crystal & space group & system & method & remark & result \\
\hline
L12 Ir$_{3}$Ti & #221 & Pd incorporated on the Ir sublattice, substituted fraction x = 1/24 & vdW-DF & doubtful: it includes the strain energy of another functional's geometry & substitutional energy 0.38 eV \\
Sc2ZrN3 & P-3m1 & (10-10) surface, 13.8 Å film & PET-MAD-S 1.6 (machine-learned potential) & - & surface energy γ 2.97 J/m2 \\